At the LDA level, Tl in Ag at 500 °C and +0.9 GPa (remark: positive pressure is hydrostatic tension) shows a migration barrier for solute–vacancy exchange of 0.388 eV, a relaxation volume of the solute of 7.00 Å^3, a Q (impurity diffusion) of 1.70 eV and a log10 of the impurity diffusion coefficient in cm² s⁻¹ of -12.90. At the LDA level, Sb solute in Cu under +0.4 GPa at T = 205 °C (remark: positive pressure is hydrostatic tension) shows a migration barrier for solute–vacancy exchange of 0.489 eV, a relaxation volume of the solute of 11.0 Å^3, an attempt rate of 3.57 THz and a log10 of the impurity diffusion coefficient in cm² s⁻¹ of -19.35. At the DFT-PBEsol level, Zr solute in Al under +1.5 GPa at T = 550 °C (remark: positive pressure is hydrostatic tension) shows a migration barrier for solute–vacancy exchange of 1.04 eV and an attempt rate of 5.48 THz. According to LDA, Pb solute in Ag under −0.8 GPa at T = 750 °C (remark: positive pressure is hydrostatic tension) has a migration barrier for solute–vacancy exchange of 0.385 eV, an attempt rate of 1.74 THz, a Q (impurity diffusion) of 1.62 eV and a log10 of the impurity diffusion coefficient in cm² s⁻¹ of -9.966. According to LDA, Sb solute in Ag under −1.4 GPa at T = 415 °C (remark: positive pressure is hydrostatic tension) has a migration barrier for solute–vacancy exchange of 0.556 eV, a relaxation volume of the solute of 7.70 Å^3, a Q (impurity diffusion) of 1.71 eV and a log10 of the impurity diffusion coefficient in cm² s⁻¹ of -14.44. According to LDA, Pb solute in Cu under −0.5 GPa at T = 340 °C (remark: positive pressure is hydrostatic tension) has a migration barrier for solute–vacancy exchange of 0.210 eV, a relaxation volume of the solute of 13.6 Å^3, an attempt rate of 2.23 THz and a log10 of the impurity diffusion coefficient in cm² s⁻¹ of -15.06. According to DFT-PBEsol, Hf solute in Rh under +0.2 GPa at T = 770 °C (remark: positive pressure is hydrostatic tension) has a migration barrier for solute–vacancy exchange of 1.03 eV and an attempt rate of 2.86 THz. At the DFT-PBEsol level, copper in rhodium at 770°C shows a migration barrier for solute–vacancy exchange of 0.974 eV and an attempt rate of 3.14 THz.